Calculated properties

Within r2SCAN, tetragonal Nb5Mo4Au (P4/mmm) is found to have an ε2^inter(3 eV) of 20 and an ε2^inter(5 eV) of 17. Within r2SCAN, Sr2AgIn6 (P-3m1) is found to have a density of states at the Fermi level of 0.44 per eV per atom.